- CMgTi2 (space group R3m, No. 160): HSE12 (remark: without LO-TO splitting) highest zone-center phonon 657 cm⁻¹
- AlGaHgSc (space group Pmmm, No. 47): DFT (r2SCAN) (remark: without LO-TO splitting) highest zone-center phonon 284 cm⁻¹
- CN2O2Y2 (space group P-3m1, No. 164): DFT (r2SCAN) (remark: without LO-TO splitting) highest zone-center phonon 2136 cm⁻¹
- Ge2O8TiZr (space group Immm, No. 71), at 5 GPa: rigid-ion Morse (force field) (remark: without LO-TO splitting) highest zone-center phonon 1036 cm⁻¹
- AuBaSrZn (space group R3m, No. 160): SevenNet-l3i5 (machine-learned potential) (remark: without LO-TO splitting) highest zone-center phonon 153 cm⁻¹
- KICl2 (space group P63/mmc): MACE-MPA-0 (machine-learned potential) (remark: without LO-TO splitting) highest zone-center phonon 321 cm⁻¹
- SSc2Se2 (space group R-3m, No. 166): HSE06+D3 (remark: without LO-TO splitting) highest zone-center phonon 320 cm⁻¹
- LiHfPtIn (space group F-43m): MACE-MPA-0 (machine-learned potential) (remark: without LO-TO splitting) highest zone-center phonon 366 cm⁻¹
- Pb2S3Sr (space group Immm, No. 71): hybrid DFT (HSE06) (remark: without LO-TO splitting) highest zone-center phonon 217 cm⁻¹
- NSY2 (space group P6_3/mmc, No. 194): DFT (PBEsol) (remark: without LO-TO splitting) highest zone-center phonon 401 cm⁻¹
- GaTiZnZr (space group I-4m2, No. 119): hybrid DFT (HSE06) (remark: without LO-TO splitting) highest zone-center phonon 252 cm⁻¹
- LaMg2Zn2 (space group I4/mmm, No. 139), (110)-plane biaxial strain: -1%: DFT (r2SCAN) (remark: without LO-TO splitting) highest zone-center phonon 275 cm⁻¹
- HgZn5S3Se3 (space group P3m1): PET-OMat-S+D3(BJ) (machine-learned potential) (remark: without LO-TO splitting) highest zone-center phonon 331 cm⁻¹
- Lu3P6YZr2 (space group Amm2, No. 38), (010)-plane biaxial strain: +0.75%: DFT (PBEsol) (remark: without LO-TO splitting) highest zone-center phonon 353 cm⁻¹
- HS2Sb (space group C2/m, No. 12): MACE-MPA-0+D3(BJ) (machine-learned potential) (remark: without LO-TO splitting) highest zone-center phonon 2429 cm⁻¹
- BiRhI6 (space group C2), -2.25% uniaxial strain along [100]: HSE06+D3(BJ) (remark: without LO-TO splitting) highest zone-center phonon 216 cm⁻¹
- AsCaNi4P2 (space group P4/mmm, No. 123): PET-OMat-S (machine-learned potential) (remark: without LO-TO splitting) highest zone-center phonon 342 cm⁻¹
- L12 titanium trialuminide (space group Pm-3m, No. 221): PET-OMat-S (machine-learned potential) (remark: without LO-TO splitting) highest zone-center phonon 337 cm⁻¹
- PtAg3 (space group Pm-3m), at 4 GPa: vdW-DF2 (remark: without LO-TO splitting) highest zone-center phonon 168 cm⁻¹
- BeCu2Br4 (space group I-42m): DFT (PBEsol) (remark: without LO-TO splitting) highest zone-center phonon 478 cm⁻¹
- AuTiZr2 (space group P4/mmm, No. 123): DFT (PBEsol) (remark: without LO-TO splitting) highest zone-center phonon 244 cm⁻¹
- Ag2BrCs3 (space group P4/mmm, No. 123): DFT (r2SCAN) (remark: without LO-TO splitting) highest zone-center phonon 81 cm⁻¹
- cobalt(II) telluride (space group P6_3/mmc, No. 194): DFT (r2SCAN) (remark: without LO-TO splitting) highest zone-center phonon 226 cm⁻¹
- SSeTe2Ti2 (space group P3m1, No. 156), with the lattice vectors of Hf2SSeTe2: r²SCAN+D3(BJ) (remark: without LO-TO splitting) highest zone-center phonon 308 cm⁻¹